We ran PET-OMat-S (machine-learned potential) on monoclinic In2Ni3Sn2 [C2/m, no. 12] (remark: doubtful: it relaxed to a cell whose proportions differ from the given one's by over 8%) and found that its Hill-averaged shear modulus GH is 16.49 GPa, its E_Hill is 46.19 GPa, its νH is 0.401, its polycrystalline longitudinal elastic wave velocity vl is 3.476 km s⁻¹, its polycrystalline transverse sound velocity is 1.415 km s⁻¹ and its θD^el is 180.3 K.